* Au3CuGa2 in Pmmn: PET-MAD-S 1.6 (machine-learned potential) bulk elastic modulus 98 GPa
* Mg2FeTaO6 in R3: PBEsol+DMFT (remark: not the ground state) max. long-lived d moment (PM state) 4.712 Bohr magnetons, max. instantaneous d moment 4.739 Bohr magnetons
* Ti3InS6 in R-3, neutral indium-site vacancy (V_In), periodic cell with 40 atoms: rMS-RPBEl density of states within about 0.4 eV of the Fermi energy 0.360 states/eV per atom
* TiVWMn in F-43m, (110)-oriented surface, film thickness 6.4 Å: PBEsol theoretical E_g 0.0 eV